First-principles data

According to r2SCAN, the PrSiP3(100) surface in Pna2_1 (outermost layer 2 P, subsurface Si) has a work function Φ of 4.24 eV.

According to r2SCAN, the (100) surface of SrPd3O4 in Pm-3n (ending in half a plane of SrPd2 over PdO4) has a work function Φ of 3.35 eV.